Within transition-state theory on r2SCAN+rVV10, the reaction O-H* + Ru(EtCp)2 → O-Ru(EtCp)* + EtCpH (Ru(EtCp)2 = bis(ethylcyclopentadienyl)ruthenium) at a full inhibitor layer of trimethoxy(phenyl)silane (bound by SiPh(OMe)3 + H* → SiC8H11O2* + CH4O; 2.1 per nm²) on amorphous SiO2 with 4.1×10¹⁴ OH/cm² (1.45 nm² surface unit cell, gas-phase pressure of 10 Pa) (remark: not checked against measurements; one patch of a glass that a learned potential made; the slab has a lower form; with estimated vibrations) is found to have a Arrhenius activation energy of the reaction from the adsorbed state (250 °C) of 2.80 eV, a log10 of the prefactor of the reaction from the adsorbed state in s⁻¹ (250 °C) of 11.1, a log10 of the rate constant of the reaction from the adsorbed state in s⁻¹ (250 °C) of -15.9, a log10 of the reverse rate constant in s⁻¹ (250 °C) of 4.9, a Arrhenius activation energy of desorption of the gaseous product (250 °C) of 0.53 eV and a log10 of the prefactor of desorption of the gaseous product in s⁻¹ (250 °C) of 17.7.